DFT results

Within GFN1-xTB (tight binding), Pb5SnSe3Te3 (P3m1) is found to have an elastic constant C44 of 110.6 GPa, a Poisson's ratio (Hill average) of 0.286, a longitudinal speed of sound in a polycrystal of 4.249 km/s, a transverse speed of sound in a polycrystal of 2.325 km/s and an elastic Debye temperature of 256.5 K.

Within DFT-PBEsol, GaAl3P2Sb2 (R3m) is found to have an elastic constant C44 of 29.85 GPa, a Poisson's ratio (Hill average) of 0.279, a Vickers hardness (empirical estimate) of 5.034 GPa, a longitudinal speed of sound in a polycrystal of 5.303 km/s, a transverse speed of sound in a polycrystal of 2.939 km/s and an elastic Debye temperature of 335.4 K.

Within PET-MAD-S 1.6 (machine-learned potential), GaAl2BAs4 (P3m1) is found to have an elastic constant C44 of 41.54 GPa, a Poisson's ratio (Hill average) of 0.241, a Vickers hardness (empirical estimate) of 7.372 GPa, a longitudinal speed of sound in a polycrystal of 5.714 km/s, a transverse speed of sound in a polycrystal of 3.340 km/s and an elastic Debye temperature of 402.3 K.

MgGaAl (I4mm) was studied in PET-MAD-S 1.6 (machine-learned potential), where its elastic constant C44 equals 14.87 GPa, its Poisson's ratio (Hill average) equals 0.367, its longitudinal speed of sound in a polycrystal equals 4.526 km/s, its transverse speed of sound in a polycrystal equals 2.072 km/s and its elastic Debye temperature equals 265.4 K.

Within PET-OMat-S (machine-learned potential), SrCu2GeSi (I4mm) is found to have an elastic constant C44 of 50.44 GPa, a Poisson's ratio (Hill average) of 0.246, a longitudinal speed of sound in a polycrystal of 4.878 km/s, a transverse speed of sound in a polycrystal of 2.831 km/s and an elastic Debye temperature of 356.2 K.

CaSnS2 (P4/mmm) was studied in DFT (LDA), where its elastic constant C44 equals 20.20 GPa, its Poisson's ratio (Hill average) equals 0.269, its longitudinal speed of sound in a polycrystal equals 5.273 km/s, its transverse speed of sound in a polycrystal equals 2.965 km/s and its elastic Debye temperature equals 347.6 K.

CsCdBiBr6 (P312) was studied in SevenNet-0 (machine-learned potential), where its elastic constant C44 equals 4.18 GPa, its Poisson's ratio (Hill average) equals 0.333, its longitudinal speed of sound in a polycrystal equals 1.985 km/s, its transverse speed of sound in a polycrystal equals 0.994 km/s and its elastic Debye temperature equals 94.39 K.

Within PET-OMat-S (machine-learned potential), VFe4AlPb2 (R-3m) is found to have an elastic constant C44 of 35.47 GPa, a Poisson's ratio (Hill average) of 0.362, a longitudinal speed of sound in a polycrystal of 4.206 km/s, a transverse speed of sound in a polycrystal of 1.956 km/s and an elastic Debye temperature of 271.2 K.

ZrAu3 (P63/mmc) was studied in EAM (force field), where its elastic constant C44 equals 16.27 GPa, its Poisson's ratio (Hill average) equals 0.435, its longitudinal speed of sound in a polycrystal equals 3.320 km/s, its transverse speed of sound in a polycrystal equals 1.123 km/s and its elastic Debye temperature equals 142.0 K.

AgCuHgSiSe4 (I-4) was studied in DFT-PBEsol, where its elastic constant C44 equals 26.67 GPa, its Poisson's ratio (Hill average) equals 0.362, its longitudinal speed of sound in a polycrystal equals 3.758 km/s, its transverse speed of sound in a polycrystal equals 1.748 km/s and its elastic Debye temperature equals 204.6 K.

Within MACE-MPA-0 (machine-learned potential), Sr2PtPd3 (R-3m) is found to have an elastic constant C44 of 34.43 GPa, a Poisson's ratio (Hill average) of 0.287, a longitudinal speed of sound in a polycrystal of 3.696 km/s, a transverse speed of sound in a polycrystal of 2.019 km/s and an elastic Debye temperature of 243.9 K.

Within PET-OMat-S (machine-learned potential), Hf3N (P6322) is found to have an elastic constant C44 of 82.20 GPa, a Poisson's ratio (Hill average) of 0.275, a longitudinal speed of sound in a polycrystal of 4.270 km/s, a transverse speed of sound in a polycrystal of 2.379 km/s and an elastic Debye temperature of 304.1 K.

Within PET-OMat-S (machine-learned potential), Hg2Zn4S5Se (R3m) is found to have an elastic constant C44 of 22.88 GPa, a Poisson's ratio (Hill average) of 0.315, a longitudinal speed of sound in a polycrystal of 4.102 km/s, a transverse speed of sound in a polycrystal of 2.134 km/s and an elastic Debye temperature of 250.3 K.

Sr3Si5 (P-62m) was studied in PET-OMAD-S (machine-learned potential), where its elastic constant C44 equals 37.47 GPa, its Poisson's ratio (Hill average) equals 0.206, its longitudinal speed of sound in a polycrystal equals 5.125 km/s, its transverse speed of sound in a polycrystal equals 3.117 km/s and its elastic Debye temperature equals 353.4 K.

BaCuZnIn (R3m) was studied in PET-OMAD-S (machine-learned potential), where its elastic constant C44 equals 9.15 GPa, its Poisson's ratio (Hill average) equals 0.357, its longitudinal speed of sound in a polycrystal equals 3.157 km/s, its transverse speed of sound in a polycrystal equals 1.490 km/s and its elastic Debye temperature equals 169.7 K.

Mg3ZnSe4 (P-43m) was studied in DFT-PBEsol, where its elastic constant C44 equals 24.48 GPa, its Poisson's ratio (Hill average) equals 0.350, its longitudinal speed of sound in a polycrystal equals 4.456 km/s, its transverse speed of sound in a polycrystal equals 2.138 km/s and its elastic Debye temperature equals 244.2 K.

Within PET-OMAD-S (machine-learned potential), V4Cu2CN (P-3m1) is found to have an elastic constant C44 of 80.06 GPa, a Poisson's ratio (Hill average) of 0.301, a longitudinal speed of sound in a polycrystal of 6.537 km/s, a transverse speed of sound in a polycrystal of 3.488 km/s and an elastic Debye temperature of 522.3 K.

Mg3Hg3Se5Te (P3m1) was studied in DFT-PBEsol, where its elastic constant C44 equals 11.88 GPa, its Poisson's ratio (Hill average) equals 0.370, its longitudinal speed of sound in a polycrystal equals 3.323 km/s, its transverse speed of sound in a polycrystal equals 1.509 km/s and its elastic Debye temperature equals 166.0 K.

Within DFT-PBEsol, ScIn5N6 (P-4m2) is found to have an elastic constant C44 of 73.55 GPa, a Poisson's ratio (Hill average) of 0.340, a longitudinal speed of sound in a polycrystal of 5.643 km/s, a transverse speed of sound in a polycrystal of 2.781 km/s and an elastic Debye temperature of 375.4 K.

Within PET-MAD-S 1.6 (machine-learned potential), BaZnSi3 (I-4m2) is found to have an elastic constant C44 of 31.34 GPa, a Poisson's ratio (Hill average) of 0.312, a longitudinal speed of sound in a polycrystal of 4.553 km/s, a transverse speed of sound in a polycrystal of 2.380 km/s and an elastic Debye temperature of 290.6 K.

Within PET-MAD-S 1.6 (machine-learned potential), TaAgGa (P4/nmm) is found to have an elastic constant C44 of 37.90 GPa, a Poisson's ratio (Hill average) of 0.375, a longitudinal speed of sound in a polycrystal of 3.766 km/s, a transverse speed of sound in a polycrystal of 1.684 km/s and an elastic Debye temperature of 219.7 K.

Within PET-OMAD-S (machine-learned potential), Pd2AuZn3 (P4/mmm) is found to have an elastic constant C44 of 67.94 GPa, a Poisson's ratio (Hill average) of 0.370, a longitudinal speed of sound in a polycrystal of 4.128 km/s, a transverse speed of sound in a polycrystal of 1.876 km/s and an elastic Debye temperature of 259.8 K.

Within PET-OMAD-S (machine-learned potential), In2AsSb (P-4m2) is found to have an elastic constant C44 of 28.37 GPa, a Poisson's ratio (Hill average) of 0.295, a Vickers hardness (empirical estimate) of 3.250 GPa, a longitudinal speed of sound in a polycrystal of 3.618 km/s, a transverse speed of sound in a polycrystal of 1.953 km/s and an elastic Debye temperature of 205.8 K.

CsKPtH2 (R3m) was studied in SevenNet-l3i5 (machine-learned potential), where its elastic constant C44 equals 4.65 GPa, its Poisson's ratio (Hill average) equals 0.347, its longitudinal speed of sound in a polycrystal equals 2.243 km/s, its transverse speed of sound in a polycrystal equals 1.087 km/s and its elastic Debye temperature equals 116.5 K.

Within SevenNet-l3i5 (machine-learned potential), CdPb2Se3 (P-3m1) is found to have an elastic constant C44 of 25.49 GPa, a Poisson's ratio (Hill average) of 0.336, a longitudinal speed of sound in a polycrystal of 3.225 km/s, a transverse speed of sound in a polycrystal of 1.604 km/s and an elastic Debye temperature of 177.1 K.

Within PET-OMat-S (machine-learned potential), TiSi3C4 (P3m1) is found to have an elastic constant C44 of 57.97 GPa, a Poisson's ratio (Hill average) of 0.266, a longitudinal speed of sound in a polycrystal of 9.905 km/s, a transverse speed of sound in a polycrystal of 5.595 km/s and an elastic Debye temperature of 828.2 K.

Within PET-MAD-S 1.6 (machine-learned potential), V2W (P-3m1) is found to have an elastic constant C44 of 70.12 GPa, a Poisson's ratio (Hill average) of 0.349, a longitudinal speed of sound in a polycrystal of 4.832 km/s, a transverse speed of sound in a polycrystal of 2.328 km/s and an elastic Debye temperature of 320.2 K.

Within MACE-MPA-0 (machine-learned potential), In5As4Sb (R3m) is found to have an elastic constant C44 of 16.15 GPa, a Poisson's ratio (Hill average) of 0.328, a Vickers hardness (empirical estimate) of 2.826 GPa, a longitudinal speed of sound in a polycrystal of 3.703 km/s, a transverse speed of sound in a polycrystal of 1.873 km/s and an elastic Debye temperature of 199.0 K.

Within PET-OMat-S (machine-learned potential), Ca4SeTe3 (R3m) is found to have an elastic constant C44 of 2.32 GPa, a Poisson's ratio (Hill average) of 0.431, a longitudinal speed of sound in a polycrystal of 3.219 km/s, a transverse speed of sound in a polycrystal of 1.123 km/s and an elastic Debye temperature of 108.9 K.

3R-CuAlO2 was studied in DFT-PBEsol, where its elastic constant C44 equals 38.33 GPa, its Poisson's ratio (Hill average) equals 0.303, its longitudinal speed of sound in a polycrystal equals 7.553 km/s, its transverse speed of sound in a polycrystal equals 4.012 km/s and its elastic Debye temperature equals 621.0 K.

Li2IrSb (F-43m) was studied in WC, where its elastic constant C44 equals 67.45 GPa and its Poisson's ratio (Hill average) equals 0.344.

Within PET-OMat-S (machine-learned potential), Co2NiMgN (P4/mmm) is found to have an elastic constant C44 of 64.26 GPa, a Poisson's ratio (Hill average) of 0.280, a longitudinal speed of sound in a polycrystal of 6.349 km/s, a transverse speed of sound in a polycrystal of 3.509 km/s and an elastic Debye temperature of 523.8 K.